PtHfTeSe6 in P1
functional: r2SCAN+rVV10
theoretical minimum direct band gap: 0.32 eV

Pd1 Sb3 V3 in P-1, No. 2
functional: r2SCAN+rVV10
site magnetic moment (max.): 1.95 μ_B
magnetization: 0.00 T
magnitude of the spin polarization at the Fermi level: 0.00 %

Pd3 Si3 Ti1 in Immm, No. 71
functional: r2SCAN
density: 7.32 g/cm3
formation energy with respect to competing phases: 74 meV atom⁻¹
cohesive energy per atom: 5.02 eV per atom
total density of states (TDOS) at EF: 0.29 per eV per atom

B4 Mg1 in Pnma, No. 62
functional: diffusion Monte Carlo on cohesion (with LDA's fixed nodes, against r2SCAN)
cohesive energy correction ΔE_coh from diffusion quantum Monte Carlo: -0.19 eV per atom

Al1 Hf2 Mn3 in P6_3/mmc, No. 194
functional: PBEsol
shear modulus of elasticity: 83 GPa
modulus of elasticity in tension: 218 GPa

Ag1 Co1 Ru1 Sc1 Sr1 in Pm, No. 6
functional: r2SCAN
remark: the magnetic order is undecided
magnetic moment per atom: 0.4 μB per atom

F3 Rb1 V1 in P6_3/mmc, No. 194
functional: HSE06
theoretical band gap: 3.8 eV

Hf2S5 in P21/m
functional: the RPA on the rivals' mixture (on r2SCAN's orbitals)
energy above the mixture of competing phases (RPA): 8 meV atom⁻¹

Ag2 Rb8 S8 W1 in C2, No. 5, (110) facet
functional: r2SCAN
remark: perhaps lowered by a distortion
surface energy: 0.2 J/m²

Bi1 Sc3 Te6 in P-1, No. 2
functional: a learned potential, on a structure that the potential relaxed and DFT didn't
equilibrium volume V0 from ML force field relaxation only (no DFT relaxation): 30.93 Å^3/atom
MLIP formation energy (MLIP-relaxed structure, no DFT relaxation): -1.079 eV per atom
MLIP energy above competing phases (MLIP-relaxed structure, no DFT relaxation): 27 meV atom⁻¹

Cr1 In2 O3 in P6_3/mcm, No. 193
functional: r2SCAN+U
E_form: -1.4 eV per atom

H13 Sr2 Th4 in P4mm, No. 99
functional: r2SCAN
shear modulus of elasticity: 25 GPa
modulus of elasticity in tension: 67 GPa

Be2 Ge1 La2 Si1 in P-6m2, No. 187
functional: r2SCAN
cell volume per atom: 21 Å^3/atom

Pd3V2Se8 in Pbam
functional: r2SCAN
magnetic moment per atom: 0.0 μB per atom

Co3 F4 O2 in P2_1, No. 4
functional: r2SCAN
magnetic moment per atom: 0.0 μB per atom

Ga2 Mo5 in Pmmm, No. 47, non-spin-polarized
functional: r2SCAN
cell volume per atom: 15 Å^3/atom